First-principles data

HISS gives substitutional vanadium on the gallium site in β-gallia (6-fold O-coordinated Ga site, mean distance 2.00 Å, total magnetic moment 0 μB for q = +2 and 1 μB for q = +1, metastable configuration for q = +2) a mass-weighted displacement ΔQ between charge states +2 and +1 of 3.23 amu^½ Å and a maximum ionic displacement between the +2 and +1 charge states of 0.18 Å.
HISS predicts that a vacancy of O in wurtzite BeO [P63mc] (net spin 1 μB at charge +1 and 0 μB at charge 0) has a mass-weighted displacement ΔQ between charge states +1 and 0 of 1.46 amu^½ Å and a maximum ionic displacement between the +1 and 0 charge states of 0.28 Å.
r²SCAN predicts that substitutional beryllium on the aluminum site neighboring a nitrogen monovacancy in wurtzite aluminium nitride (M_tot = 0 μ_B at q = +2, M_tot = 1 μ_B at q = +1) has a mass-weighted displacement ΔQ between charge states +2 and +1 of 3.02 amu^½ Å and a maximum ionic displacement between the +2 and +1 charge states of 0.40 Å.
DD-r²SCAN gives a selenium monovacancy in zinc blende ZnSe [#216] (M_tot = 0 μ_B at q = +2, M_tot = 1 μ_B at q = +1) (remark: one charge is never the lowest (negative U)) a mass-weighted displacement ΔQ between charge states +2 and +1 of 8.23 amu^½ Å and a maximum ionic displacement between the +2 and +1 charge states of 0.84 Å.
DD-r²SCAN gives Co on Sn's site in rutile SnO2 [P42/mnm] (net spin 2 μB at charge +1 and 1 μB at charge 0) (remark: the spin is unsure) a mass-weighted displacement ΔQ between charge states +1 and 0 of 1.29 amu^½ Å and a maximum ionic displacement between the +1 and 0 charge states of 0.04 Å.
HSE06 gives substitutional gallium on the zirconium site in monoclinic zirconium oxide (total magnetic moment 2 μB for q = +1 and 1 μB for q = 0, metastable configuration at q = +1) (remark: the same atoms are lower as another defect) a mass-weighted displacement ΔQ between charge states +1 and 0 of 2.61 amu^½ Å and a maximum ionic displacement between the +1 and 0 charge states of 0.15 Å.
r²SCAN gives substitutional antimony on the yttrium site in cubic yttrium(III) oxide (6-fold O-coordinated Y site, mean distance 2.28 Å, total magnetic moment 0 μB for q = -2 and 1 μB for q = -3) (remark: it has rearranged away from the named sites; one charge is never the lowest (negative U); one charge would lose its carrier to a band) a mass-weighted displacement ΔQ between charge states -2 and -3 of 8.88 amu^½ Å and a maximum ionic displacement between the -2 and -3 charge states of 0.74 Å.
HSE06 gives a vacancy of In next to interstitial F in bixbyite In2O3 [Ia-3] (on the In site with 6 O neighbours at a mean 2.19 Å, net spin 1 μB at charge -1 and 0 μB at charge -2) (remark: one charge is never the lowest (negative U); the same atoms are lower as another defect; it has rearranged away from the named sites) a mass-weighted displacement ΔQ between charge states -1 and -2 of 13.51 amu^½ Å and a maximum ionic displacement between the -1 and -2 charge states of 2.15 Å.
HSE06 predicts that an In vacancy near the interface of Al2O3 on In-terminated InP(001) (3.5 Å into the InP from interface 1, the upper cation-terminated (001) face of InP against Al2O3, at a site bonded to 4 P) (remark: one site in one model; one charge is only metastable; the defect moves or rebonds away from this site; this method missed its lab check; includes rebonding) has a mass-weighted displacement ΔQ between charge states 0 and -3 of 23.3 amu^½ Å.
DD-r²SCAN gives a substitutional nitrogen impurity neighboring a substitutional platinum impurity in diamond cubic elemental silicon (M_tot = 0 μ_B at q = +1, M_tot = 1 μ_B at q = 0) (remark: one charge is never the lowest (negative U)) a mass-weighted displacement ΔQ between charge states +1 and 0 of 1.45 amu^½ Å and a maximum ionic displacement between the +1 and 0 charge states of 0.09 Å.
HISS gives S on C's site next to interstitial C in 4H-SiC [P63mc] (on the quasi-cubic site of C, net spin 1 μB at charge +3 and 0 μB at charge +2, in a metastable form at charge +2) (remark: the pair isn't bound at some charges) a mass-weighted displacement ΔQ between charge states +3 and +2 of 2.04 amu^½ Å and a maximum ionic displacement between the +3 and +2 charge states of 0.44 Å.
HSE06 predicts that a sulfur-on-zinc antisite in zinc blende ZnS (M_tot = 0 μ_B at q = +2, M_tot = 1 μ_B at q = +1) (remark: the spin is unsure) has a mass-weighted displacement ΔQ between charge states +2 and +1 of 5.68 amu^½ Å and a maximum ionic displacement between the +2 and +1 charge states of 0.42 Å.
HSE06+D3(BJ) predicts that interstitial hydrogen near the interface between amorphous HfO₂ and monolayer MoS₂ (0.5 Å from interface 2 in a-HfO₂, bonded to 1 O for q = +1 and to 1 Hf for q = -1) (remark: one site in one model; one charge is only metastable; this method missed its lab check; includes rebonding) has a mass-weighted displacement ΔQ between charge states +1 and -1 of 10.2 amu^½ Å.
HSE06 predicts that carbon interstitial close to the amorphous HfO₂/amorphous InGaZn₄O₇ interface (depth 0.4 Å in amorphous HfO₂ measured from interface 2, bonds to 3 O in the +4 charge state and to 2 O and 1 Zn in the +2 state) (remark: one site in one model; one charge is only metastable; not converged with the cell's size; its depth differs with its charge; this method missed its lab check; includes rebonding) has a mass-weighted displacement ΔQ between charge states +4 and +2 of 21.0 amu^½ Å.
HSE06+D3(BJ) gives interstitial H near the interface of amorphous HfO2 on monolayer WSe2 (4.0 Å into the amorphous HfO2 from interface 1, bonded to 1 O at charge +1, bonded to 2 Hf at charge -1) (remark: one site in one model; this method missed its lab check; includes rebonding) a mass-weighted displacement ΔQ between charge states +1 and -1 of 8.2 amu^½ Å.
DD-r²SCAN gives substitutional arsenic on the oxygen site in zincite (zinc(II) oxide) (M_tot = 2 μ_B at q = +1, M_tot = 1 μ_B at q = 0) a mass-weighted displacement ΔQ between charge states +1 and 0 of 2.79 amu^½ Å and a maximum ionic displacement between the +1 and 0 charge states of 0.22 Å.
HSE06 gives oxygen interstitial close to the amorphous Al₂O₃/amorphous InGaZn₄O₇ interface (0.1 Å deep in the amorphous Al₂O₃ measured from interface #1, number of bonds: 2 to O for charge +2 e, 2 to Al and 3 to Zn for charge -2 e) (remark: one site in one model; not converged with the cell's size; its depth differs with its charge; this method missed its lab check; includes rebonding) a mass-weighted displacement ΔQ between charge states +2 and 0 of 25.0 amu^½ Å.
HSE06 predicts that substitutional lanthanum on the hafnium site neighboring substitutional zirconium on the hafnium site in monoclinic hafnium dioxide (M_tot = 1 μ_B at q = 0, M_tot = 0 μ_B at q = -1) has a mass-weighted displacement ΔQ between charge states 0 and -1 of 3.57 amu^½ Å and a maximum ionic displacement between the 0 and -1 charge states of 0.24 Å.
HSE06 predicts that an As vacancy near the interface of pseudomorphic In0.5Ga0.5P on GaAs(001) (7.7 Å into the GaAs from interface 1, at a site bonded to 4 Ga) (remark: one site in one model; one charge is only metastable; this method missed its lab check) has a mass-weighted displacement ΔQ between charge states +3 and +1 of 14.6 amu^½ Å.
HSE06 gives an N vacancy near the interface of Al2SiO5 on GaN(0001) (0.8 Å into the GaN from interface 2, the N face, (000-1), of GaN against Al2SiO5, at a site bonded to 3 Ga + 1 Si) (remark: one site in one model; includes a wider rearrangement of the stack; this method missed its lab check; includes rebonding) a mass-weighted displacement ΔQ between charge states +3 and +1 of 7.9 amu^½ Å.
DD-r²SCAN predicts that a phosphorus-on-gallium antisite in zinc blende gallium(III) phosphide (M_tot = 0 μ_B at q = +2, M_tot = 1 μ_B at q = +1) has a mass-weighted displacement ΔQ between charge states +2 and +1 of 2.85 amu^½ Å and a maximum ionic displacement between the +2 and +1 charge states of 0.27 Å.
HSE06 predicts that substitutional manganese on the magnesium site in rock salt magnesia (M_tot = 4 μ_B at q = +1, M_tot = 5 μ_B at q = 0) has a mass-weighted displacement ΔQ between charge states +1 and 0 of 1.64 amu^½ Å and a maximum ionic displacement between the +1 and 0 charge states of 0.18 Å.
HSE06 predicts that oxygen interstitial close to the amorphous Al₂O₃/amorphous SiO₂ interface (in amorphous Al₂O₃, 2.6 Å from interface 1, coordinated by 1 Al and 1 Si in charge state +1 and by 1 Al and 1 Si in charge state -2) (remark: one site in one model; a metastable level; the glass itself may hold the carrier; includes a wider rearrangement of the stack; the defect moves or rebonds away from this site; not converged with the cell's size; its depth differs with its charge; this method missed its lab check; includes rebonding) has a mass-weighted displacement ΔQ between charge states 0 and -1 of 26.9 amu^½ Å.
r²SCAN predicts that substitutional antimony on the hafnium site in hafnium zirconate [#7] (total magnetic moment 1 μB for q = -2 and 0 μB for q = -3, metastable configuration at q = -2) (remark: one charge is never the lowest (negative U); the same atoms are lower as another defect) has a mass-weighted displacement ΔQ between charge states -2 and -3 of 4.87 amu^½ Å and a maximum ionic displacement between the -2 and -3 charge states of 0.44 Å.